Computed values

| Crystal | Space group | Method | Result |
|---|---|---|---|
| AgIn2Ga | Amm2 | DFT-r2SCAN | average volume of silver atoms by Bader partitioning 21.6 Å³; average volume of indium atoms by Bader partitioning 23.3 Å³; average volume of gallium atoms by Bader partitioning 19.8 Å³ |
| K₃Pd₃As₂ | R-3m, no. 166 | r2SCAN+rVV10 | average volume of potassium atoms by Bader partitioning 20.4 Å³; average volume of palladium atoms by Bader partitioning 22.9 Å³; average volume of arsenic atoms by Bader partitioning 31.5 Å³ |
| BaFeCoAs₂ | I-4m2, no. 119 | DFT-r2SCAN | average volume of barium atoms by Bader partitioning 26.2 Å³; average volume of iron atoms by Bader partitioning 12.8 Å³; average volume of cobalt atoms by Bader partitioning 13.7 Å³; average volume of arsenic atoms by Bader partitioning 25.5 Å³ |
| CsTlCl4 | P21/c | r2SCAN+rVV10 | average volume of cesium atoms by Bader partitioning 37.9 Å³; average volume of thallium atoms by Bader partitioning 21.9 Å³; average volume of chlorine atoms by Bader partitioning 33.8 Å³ |